Simulation summary

We ran DFT (r2SCAN) on Ti2Sn3 (Cmce, no. 64) and found that its shear modulus is 52 GPa and its Young's modulus is 132 GPa.

We ran DFT (r2SCAN) on CaPdSi (P2_1/c, no. 14) and found that its shear modulus is 35 GPa and its Young's modulus is 90 GPa.

We ran DFT (r2SCAN) on V5Mo (P-3m1) and found that its shear modulus is 58 GPa and its Young's modulus is 156 GPa.

When HfZr2Ni (Cmcm, no. 63) is calculated with DFT (r2SCAN), the shear modulus is 39 GPa and the Young's modulus is 104 GPa.

We ran DFT-PBEsol on SrTi2Bi2O (P4/mmm, no. 123) and found that its shear modulus is 15 GPa and its Young's modulus is 43 GPa.

We ran r2SCAN+rVV10 on CsCl-type ScPd and found that its shear modulus is 42 GPa and its Young's modulus is 113 GPa.

When Heusler Co2FeGe is calculated with DFT (r2SCAN), the shear modulus is 103 GPa and the Young's modulus is 265 GPa.

We ran DFT (r2SCAN) on Mn2Ir (Cmmm, no. 65) and found that its shear modulus is 110 GPa and its Young's modulus is 271 GPa.

When Ta5W11 (Pm, no. 6) is calculated with DFT-PBEsol, the shear modulus is 127 GPa and the Young's modulus is 332 GPa.

When Ba2P2Se6 (P2_1/c, no. 14) is calculated with DFT (r2SCAN), the shear modulus is 12 GPa and the Young's modulus is 31 GPa.

We ran DFT (r2SCAN) on Fe5Rh4Ge (C2/m, no. 12) and found that its shear modulus is 73 GPa and its Young's modulus is 196 GPa.

We ran r2SCAN+rVV10 on Tl3AsSe3 (R3m, no. 160) and found that its shear modulus is 8 GPa and its Young's modulus is 21 GPa.

We ran r2SCAN+U on SrNi4O8 (R-3m) and found that its shear modulus is 53 GPa and its Young's modulus is 135 GPa.

When Zr4CN (Imma, no. 74) is calculated with DFT-PBEsol, the shear modulus is 51 GPa and the Young's modulus is 137 GPa.

We ran DFT (r2SCAN) on Mn4RhS8 (C2/m) and found that its shear modulus is 39 GPa and its Young's modulus is 97 GPa.

We ran DFT (r2SCAN) on MgPd2Si (Fm-3m) and found that its shear modulus is 37 GPa and its Young's modulus is 103 GPa.

We ran DFT (r2SCAN) on MnFe2Co3 (P4/mmm, no. 123) and found that its shear modulus is 126 GPa and its Young's modulus is 315 GPa.

When Th3HgC (Pm-3m, no. 221) is calculated with DFT (r2SCAN), the shear modulus is 51 GPa and the Young's modulus is 130 GPa.

When SrSn3S4 (Pm) is calculated with r2SCAN+rVV10, the shear modulus is 25 GPa and the Young's modulus is 62 GPa.

We ran DFT (r2SCAN) on W2Fe3P (P6_3/mmc, no. 194) and found that its shear modulus is 120 GPa and its Young's modulus is 310 GPa.

When Rb2Se3 (Cmc21) is calculated with r2SCAN+rVV10, the shear modulus is 10 GPa and the Young's modulus is 25 GPa.

When Ni6O7 (R-3, no. 148) is calculated with DFT (r2SCAN), the shear modulus is 85 GPa and the Young's modulus is 219 GPa.

We ran DFT (r2SCAN) on Ti2TaC (C2/m, no. 12) and found that its shear modulus is 47 GPa and its Young's modulus is 129 GPa.

When Sr2Ca(BO3)2 (C2/m, no. 12) is calculated with DFT (r2SCAN), the shear modulus is 44 GPa and the Young's modulus is 116 GPa.